Cd5ZnSSe5 (space group Cm), -1.2% uniaxial strain along [010]
functional: r²SCAN
lattice constant a: 22.14 Å
lattice constant b: 4.193 Å
lattice constant c: 7.413 Å
density: 5.380 g/cm³
mean distance to the nearest neighbour: 2.549 Å
shortest distance from Zn to its first shell of neighbours: 2.454 Å

TiSi4C5 (space group R3m), +2.4% biaxial strain in the (11-20) plane
functional: GFN1-xTB (tight binding)
theoretical smallest direct gap: 0.747 eV

ordered Sn0.0625Ge0.0625Si0.875 (space group P-42m)
functional: PET-OMat-S (machine-learned potential)
volume: 21.4 Å³/atom

BaFe2S3 (space group Cmcm), +1.5% uniaxial strain along [100]
functional: revPBE
remark: doubtful
density of states within about 0.4 eV of the Fermi level: 0.667 states/eV per atom

CoRhAs (space group P-62m)
functional: r²SCAN
formation energy: -0.16 eV/atom

CaTiMoO6 (space group P312), -1% uniaxial strain along [0001]
functional: r²SCAN
mean transverse strain: 0.163 %

ordered InAs0.5Sb0.5 (space group P-4m2)
functional: PET-MAD-S 1.6 (machine-learned potential)
volume: 31.6 Å³/atom

AlB3N4 (space group C2/m), -0.5% biaxial strain in the (001) plane
functional: r2SCAN+rVV10
mean in-plane stress, positive in tension: -3.425 GPa

HfReS2Se2 (space group P3m1)
functional: PBE+D3(BJ)
volume: 20.5 Å³/atom

tetragonal BaO2 (space group I4/mmm), -1% biaxial strain in the (110) plane
functional: GGA-PBE
theoretical band gap: 2.31 eV

BN (space group F-43m)
functional: r²SCAN
shear modulus (Hill average): 404.2 GPa
Young's modulus (Hill average): 902.8 GPa
elastic constant C11: 825.7 GPa
elastic constant C12: 176.1 GPa
elastic constant C44: 467.9 GPa
measured: shear modulus = 409 GPa (cubic, isotropic average), Young's modulus = 900 GPa (cubic, polycrystal, 298 K, binderless sintered, grain size 2-12 um), C11 = 820 GPa (cubic, 298 K), C12 = 190 GPa (cubic, 298 K), C44 = 480 GPa (cubic)

SrPbRu2O6 (space group I-42m), -1% biaxial strain in the (110) plane
functional: optB88-vdW
density of states within about 0.2 eV of the Fermi level: 0.628 states/eV per atom
spin polarisation near the Fermi level: -21.66 %
largest spin moment on one atom: 0.847 μB

Au3Ag3Bi2 (space group Pmm2)
functional: GGA-PBEsol
formation energy: 0.15 eV/atom

Zr2Ta3N5 (space group R-3m), at 20 GPa
functional: r²SCAN
volume: 10.5 Å³/atom

Zr2SiGeO8 (space group Imm2)
functional: r²SCAN
theoretical band gap: 2.99 eV

cubic PbZrO3, started as Pm-3m
functional: GGA-PBE
bulk modulus: 156 GPa
measured: PbZrO3 (Pbam): bulk modulus = 102 GPa

NbPt2Se4Te2 (space group C2/m)
functional: GGA-PBE
remark: doubtful: it includes the strain energy of another functional's geometry
formation energy: -0.29 eV/atom

CuIn2SnO6 (space group P-6m2)
functional: PET-OMat-S (machine-learned potential)
volume: 13.0 Å³/atom

K2Ge2Si2O7 (space group P-3m1)
functional: SevenNet-0 (machine-learned potential)
shear modulus (Hill average): 26.26 GPa
Young's modulus (Hill average): 66.35 GPa
Poisson's ratio (Hill average): 0.263
longitudinal speed of sound in a polycrystal: 5.047 km/s
transverse speed of sound in a polycrystal: 2.861 km/s
elastic Debye temperature: 379.1 K

CuAlTi2O6 (space group R3), -3% uniaxial strain along [1-100]
functional: GGA-PBE
remark: without LO-TO splitting
highest zone-center phonon frequency: 705 cm-1

ScInAlN3 (space group Imm2)
functional: LDA
remark: doubtful: it includes the strain energy of another functional's geometry
formation energy: -1.22 eV/atom

Rh (space group Fm-3m)
functional: vdW-DF-C09
bulk modulus: 293 GPa
measured: bulk modulus = 280.1 GPa (fcc)

ordered Si0.5Ge0.5 (space group Imm2), -0.5% biaxial strain in the (001) plane
functional: GGA-PBEsol
longest distance from Si to its first shell of neighbours: 2.421 Å
strain normal to the (001) plane: 0.362 %

Na2V2O3S3 (space group R3m)
functional: SevenNet-l3i5 (machine-learned potential)
volume: 15.0 Å³/atom

ordered Cd0.5Zn0.5Te (space group P3m1)
functional: rev-vdW-DF2
mean electron effective mass: 0.05 m_e

TiRu2Ag (space group P4/mmm)
functional: PET-MAD-S 1.6 (machine-learned potential)
elastic constant C44: 67.00 GPa
Poisson's ratio (Hill average): 0.353
longitudinal speed of sound in a polycrystal: 4.902 km/s
transverse speed of sound in a polycrystal: 2.339 km/s
elastic Debye temperature: 317.4 K

CoPdBiAs (space group Pmm2)
functional: r²SCAN
volume: 18.1 Å³/atom

ordered InP0.375As0.625 (space group Pm), Pm order with 46% unlike pairs
functional: GGA-PBEsol
formation energy: -0.20 eV/atom

MgCd3Hg3Te7 (space group R3m), -1% biaxial strain in the (0001) plane
functional: PET-OMat-S (machine-learned potential)
energy relative to the unstrained cell: 1.510 meV/atom
mean in-plane stress, positive in tension: -0.669 GPa

Zr3NbN4 (space group P-6m2)
functional: GGA-PBE
formation energy: -1.55 eV/atom

CrMnB4 (space group Pmmm), on the lattice of NbMnB4
functional: GGA-PBEsol
density of states within about 0.4 eV of the Fermi level: 0.526 states/eV per atom
spin polarisation near the Fermi level: 14.96 %
largest spin moment on one atom: 2.243 μB

Ni3Si5As (space group P3m1)
functional: LDA
volume: 13.3 Å³/atom